First-principles data

rhombohedral CsRbSn₂O₃ (R-3m), -2.4% (10-10) biaxial strain, out-of-plane dimension fixed
functional: HSE06
mean nearest-neighbour distance: 2.338 Å
shortest Sn–X distance (X in the first shell): 2.035 Å
maximum distance from Sn to its first-shell neighbors: 2.048 Å

InAuSn (F-43m)
functional: OFR2
ΔH_f: -0.19 eV atom⁻¹

MgAgAs-type TiPtGe
functional: GLLB-SC
theoretical band gap E_g: 1.45 eV

CrWPt2 (C2/m)
functional: r2SCAN
remark: doubtful
V/N: 14.9 Å³/atom